theta-Al2Cu (No. 140) by HSE06 (remark: doubtful: it includes the strain energy of another functional's geometry) → formation energy -0.14 eV/atom; vs expt.: formation enthalpy = -40.2 kJ/mol (θ)